DFT results

crystal & case & theory & remark & result \\
\hline
Pd substituted at the Ti position in non-crystalline Ti42Si8N50 & site-averaged & RPBE on r2SCAN geometries & not checked against measurements; a learned potential made the glass; some hops differ from the host atom's; only 2 sites gave a value; sites were chosen for an easy hop of the host's atom & binding energy to a neighbouring Ti vacancy (positive if they attract) -0.14 eV \\
Mg on Ti's site in amorphous Ti38B25N37 & mean over sites & RPBE on r2SCAN geometries & not checked against measurements; a learned potential made the glass; some hops don't start from their lowest state; sites were chosen for an easy hop of the host's atom & binding energy to a neighbouring Ti vacancy (positive if they attract) 0.21 eV; barrier to hop into a neighbouring Ti vacancy 0.28 eV; activation energy of the vacancy hop relative to Ti's own (barrier difference less binding) -1.28 eV \\
Au on Ti's site in amorphous Ti47N33O20 & mean over sites & PBEsol on r2SCAN geometries & not checked against measurements; a learned potential made the glass; some hops differ from the host atom's; some hops don't start from their lowest state; only 2 sites gave a value; sites were chosen for an easy hop of the host's atom & binding energy to a neighbouring Ti vacancy (positive if they attract) 0.33 eV; activation energy of the vacancy hop relative to Ti's own (barrier difference less binding) -0.36 eV \\
Y substituted at the Ti position in non-crystalline Ti42Si8N50 & site-averaged & PBEsol on r2SCAN geometries & not checked against measurements; a learned potential made the glass; some hops differ from the host atom's; sites were chosen for an easy hop of the host's atom & binding energy to a neighbouring Ti vacancy (positive if they attract) 0.22 eV \\
V substituted at the Ti position in non-crystalline Ti38B25N37 & site-averaged & PBEsol on r2SCAN geometries & not checked against measurements; a learned potential made the glass; sites were chosen for an easy hop of the host's atom & binding energy to a neighbouring Ti vacancy (positive if they attract) -0.28 eV; barrier to hop into a neighbouring Ti vacancy 1.36 eV; activation energy of the vacancy hop relative to Ti's own (barrier difference less binding) 0.39 eV \\
Y substituted at the Ti position in non-crystalline Ti35Al15N50 & site-averaged & DFT-r2SCAN & not checked against measurements; a learned potential made the glass; only 1 site gave a value; sites were chosen for an easy hop of the host's atom & binding energy to a neighbouring Ti vacancy (positive if they attract) 0.98 eV \\